Simulation summary

Calculations on monoclinic Mg5Rh [C2/m, no. 12] with DFT (r2SCAN) yield a DOS at the Fermi level of 0.32 per eV per atom. With DFT (r2SCAN), we obtain for rhombohedral Li2ReO3 [R-3c, no. 167] a Re-projected spin moment magnitude from a calculation with spin-orbit coupling of 1.24 μB. Calculations on K3SmAs2S8 [C2/c] with r2SCAN+rVV10 yield a mean net atomic charge of K from Bader analysis of 0.84 e, a mean net atomic charge of Sm from Bader analysis of 1.97 e, a mean net atomic charge of As from Bader analysis of 1.21 e and a mean net atomic charge of S from Bader analysis of -0.86 e. With hybrid DFT (HSE06), we obtain for orthorhombic La2GeSi2 [Cmcm, no. 63] a largest absolute integrated magnetization in any La atomic sphere of 0.12 μB. With r2SCAN shifted to the HSE06 gap, we obtain for rhombohedral Ce3UN6 [R-3, no. 148] a calculated absorption onset relative to the band gap of 0.04 eV, a direct-transition absorption onset at α = 10 × 10⁴ cm⁻¹ of 2.60 eV, a direct contribution to the absorption coefficient at 589 nm of 0.00 per μm and a η_max of an ideal 0.5 μm thick solar cell (direct transitions only) of 12.0 %. With DFT (r2SCAN), we obtain for Pt6CuZn10 [P-31m] a ΔH_f of -0.43 eV per atom. With hybrid DFT (HSE06), we obtain for Rb3CaMn2F9 [P-3m1] a largest absolute integrated magnetization in any Mn atomic sphere of 4.26 μB. Calculations on orthorhombic Ti4RhPd [Cmmm, no. 65] with DFT (r2SCAN) yield a L* of 83, a color coordinate a* of -1, a CIE b* of 5 and a C* value in CIELAB color space of 5. Calculations on Ca2RhO4 [Pbam] with DFT (r2SCAN) yield a mean net atomic charge of Ca from Bader analysis of 1.56 e, a mean net atomic charge of Rh from Bader analysis of 1.55 e and a mean net atomic charge of O from Bader analysis of -1.17 e. With DFT (r2SCAN), we obtain for Rb5Nb2S4Cl9 [Immm] a bandgap (r2SCAN, SOC not included) of 1.82 eV. Calculations on triclinic Y2Co(SO4)2(TeO3)2 [P-1, no. 2] with hybrid DFT (HSE06) yield a calculated smallest valence-to-conduction band separation at the same k-point of 4.73 eV and a calculated band gap with SOC of 4.57 eV. Calculations on triclinic Ba2Cr5S10 [P-1, no. 2] with hybrid DFT (HSE06) yield a calculated bandgap of 0.00 eV.